WC gives RuO2 [P42/mnm] a density of states within about 0.4 eV of the Fermi energy of 0.693 states/eV per atom.
GGA-PBEsol predicts that rocksalt titanium nitride [Fm-3m, #225] has a density of states within about 0.4 eV of the Fermi energy of 0.406 states/eV per atom.
BEEF-vdW predicts that tetragonal Fe2CoPt [I4/mmm, #139] has a density of states within about 0.4 eV of the Fermi energy of 1.028 states/eV per atom, an electron spin polarization in an energy window around EF of -59.94 % and a largest on-site spin moment of 2.785 μB.
revTPSS predicts that La2Y2Mg2AlGa [Pma2] (2 + 2 superlattice) has a density of states within about 0.4 eV of the Fermi energy of 0.794 states/eV per atom.
DFT-LDA predicts that tetragonal CaMnAsH [P4/nmm, #129] has a density of states within about 0.4 eV of the Fermi energy of 0.425 states/eV per atom, an electron spin polarization in an energy window around EF of -27.10 % and a largest on-site spin moment of 1.665 μB.
MVS gives rhombohedral Hf4C2TeSe [R3m, #160] (1 + 1 superlattice) a density of states within about 0.4 eV of the Fermi energy of 0.161 states/eV per atom.
GGA-PBEsol gives monoclinic VAg2 [C2/m, #12] a density of states within about 0.4 eV of the Fermi energy of 0.684 states/eV per atom.
GGA-PBEsol gives FePtMn2Co2Ni2 [Amm2] (1 + 1 superlattice) a density of states within about 0.4 eV of the Fermi energy of 1.472 states/eV per atom, an electron spin polarization in an energy window around EF of 18.22 % and a largest on-site spin moment of 2.542 μB.
WC gives rock-salt InAs [Fm-3m] a density of states within about 0.4 eV of the Fermi energy of 0.536 states/eV per atom.
MN15-L predicts that tetragonal W2Pt2AlCu [P4mm, #99] (1 + 1 superlattice) has a density of states within about 0.4 eV of the Fermi energy of 0.541 states/eV per atom.
r²SCAN predicts that hexagonal PdPtSi [P63mc, #186] has a density of states within about 0.4 eV of the Fermi energy of 0.286 states/eV per atom.
DFT-LDA gives rocksalt cadmium telluride a density of states within about 0.4 eV of the Fermi energy of 0.423 states/eV per atom.
r²SCAN predicts that tetragonal Ta2Zr2In2AlGa [P4mm, #99] (3 + 3 superlattice) (remark: doubtful: differences from other cells or methods may come from unequal k-meshes, smearings or other settings) has a density of states within about 0.4 eV of the Fermi energy of 0.418 states/eV per atom.
HSE gives orthorhombic MgIr2Sn2 [Pmmn, #59] a density of states within about 0.4 eV of the Fermi energy of 0.306 states/eV per atom.
HSE predicts that cubic tungsten [Im-3m, #229] has a density of states within about 0.4 eV of the Fermi energy of 0.330 states/eV per atom, a VRH shear modulus G of 171.5 GPa, a Young's modulus E in the Hill approximation of 438.8 GPa, a single-crystal elastic constant C11 of 580.0 GPa, a single-crystal elastic constant C12 of 207.5 GPa and a single-crystal elastic constant C44 of 162.2 GPa. Measurements on it find a shear modulus of 160.6 GPa (293 K), a Young's modulus of 407 GPa (bcc, 293 K), a C11 of 522.4 GPa (bcc, 298 K), a C12 of 198 GPa (cubic, single crystal, 293 K) and a C44 of 151 GPa (bcc, single crystal, 298 K).
OFR2 predicts that NbSeS [P3m1] (2 + 2 superlattice) has a density of states within about 0.4 eV of the Fermi energy of 0.548 states/eV per atom.